Calculated properties

crystal  case  method  remark  length of the O-W bond created by the reaction, measured in the product [Å]
amorphous WO3 with 4.1 OH per nm² (a model of tungsten's native oxide)  reaction C5H13O3Si* + H2O → C5H14O3Si + OH* at a full inhibitor layer of trimethoxy(propyl)silane (bound by Si(nPr)(OMe)3 + H* → SiC5H13O2* + CH4O; 2.0 per nm²), 1.46 nm² cell  r2SCAN+rVV10  one patch of a glass that a learned potential made  1.87